Calculated properties

adsorbed (CH₃)₂NNH₂ splitting into adsorbed N(CH₃)₂ and NH₂ on Ir(111) predosed with 1.9 (Cp) per nm² (1.61 nm² cell) was studied in rev-vdW-DF2 (remark: this method missed its lab check on clean surfaces' barriers; the layer has a lower arrangement that the search missed; the clean surface's cell may differ in width), where its ΔE_TS relative to the clean surface (gas-phase reference for both) equals 0.53 eV.
gaseous MoO2(NH2)(iPr-amd) (name: amido(N,N'-diisopropylacetamidinato)dioxomolybdenum) was studied in binary-encounter-Bethe (BEB) theory on G0W0 levels//ωB97X-D3(BJ) (remark: not checked against measurements), where its total electron impact ionisation cross-section at 70 eV equals 37.6 Å², its total electron impact ionisation cross-section at 100 eV equals 37.0 Å², its total electron impact ionisation cross-section at 200 eV equals 29.9 Å², its total electron impact ionisation cross-section at 500 eV equals 17.8 Å² and its total electron impact ionisation cross-section at 1000 eV equals 10.8 Å².